Computed values

CsY2F7 [Cmmm] was studied in HISS, where its calculated widest gap near the Fermi level equals 9.858 eV and its calculated gap between filled and empty levels equals 9.858 eV.

A (001)-oriented surface of ScAlGe [I4/mmm, no. 139] (13.7 Å film) was studied in OFR2, where its density of states within about 0.2 eV of the Fermi level equals 0.445 states/eV per atom.

A neutral Sb interstitial (Sb<sub>i</sub>) in BaIn<sub>4</sub>Sb<sub>2</sub> [C2/m, no. 12] (28-atom cell, from the pure elements) was studied in BEEF-vdW (remark: doubtful: it includes the strain energy of another functional's geometry), where its defect formation energy equals 1.3 eV.

A neutral Hf vacancy (VHf) (site 2 of 2) in Hf<sub>2</sub>CSn [R3m, no. 160] (28-atom cell) was studied in r2SCAN+D3(BJ)-ATM, where its density of states within about 0.4 eV of the Fermi level equals 0.320 states/eV per atom.